First-principles data

LaPd6Bi (P4/mmm), Sn substituting for Bi, 1 in 4 by GGA-PBEsol -> energy of substitution -1.05 eV
TaAl2C2 (P63/mmc), neutral v_C center, 40-atom cell, from the pure elements by r²SCAN (remark: doubtful: it includes the strain energy of another functional's geometry) -> ΔEf 1.29 eV
Cr6PdRh (Pm-3) by GGA-PBEsol -> electronic density of states near the Fermi level (within about 0.4 eV) 1.366 states/eV per atom, excess enthalpy over a mechanical mixture of Pm-3n Cr3Rh and Pm-3n Cr3Pd 2.200 meV/atom
perovskite CaNbO3(001) surface, 5.5 Å film by r²SCAN+D3(BJ) -> electronic density of states near the Fermi level (within about 0.2 eV) 0.378 states/eV per atom
LaAg2Sn(11-20) surface (P63/mmc), 11.9 Å film by r²SCAN+SOC -> workfunction 3.72 eV
Ba8ZnGa2 (C2/m) by r²SCAN -> bulk modulus B 14 GPa
Y4Ag2InGa (R-3m), neutral Y vacancy (14-fold site), 32-atom cell by r²SCAN+SOC -> electronic density of states near the Fermi level (within about 0.4 eV) 0.578 states/eV per atom
La2Rh3AuGa4 (P-4m2), neutral H_i center, 30-atom cell, from the pure elements by r²SCAN -> ΔEf -0.05 eV
CaZn2AlSi(100) surface (I-4m2), 8.0 Å film by rev-vdW-DF2 (remark: doubtful) -> electronic density of states near the Fermi level (within about 0.2 eV) 0.373 states/eV per atom
CaCo2Si2N (I4/mmm), (100) surface, 3.7 Å film by HSE06 -> workfunction 3.90 eV
post-perovskite MgGeO3 (Cmcm), Mn substituting for Ge, 1 in 6 by PBEsol+DMFT -> maximum long-time d-shell magnetic moment in the paramagnetic phase 2.979 μ_B, largest instantaneous d-shell magnetic moment 3.176 μ_B
ZrCoZn (P-62m) by GGA-PBEsol -> heat of formation -0.34 eV/atom